1. boron nitride in F4̄3m, cubic, S(N)-C(N): DFT (r2SCAN) binding energy (positive if they attract) (C_N(0) + S_N(+1) → C_N–S_N(+1)) 0.50 eV, binding energy (positive if they attract) (C_N(-1) + S_N(+1) → C_N–S_N(0)) 0.90 eV